First-principles data

tetragonal Mn₄BC (space group P4/mcc) (1/1 superlattice) was studied in DFT-r2SCAN (remark: doubtful: it includes the strain energy of another functional's geometry), where its formation energy equals 0.2 eV per atom.
Within DFT-PBEsol, hexagonal TiNb intermetallic (space group P6̄m2) (3/3 superlattice) is found to have a density of states within about 0.4 eV of the Fermi level of 1.386 states/eV per atom.
Within DFT-r2SCAN, tetragonal NiPtAl₄ intermetallic (space group P4/mmm) (1/1 superlattice) is found to have a bulk modulus of 131 GPa.
Within AM05, monoclinic Fe₃CuBi₂Sb₂Te₄ (space group Pm) (1/1 superlattice) (remark: not the ground state; doubtful: it includes the strain energy of another functional's geometry) is found to have a formation energy of 0.3 eV per atom.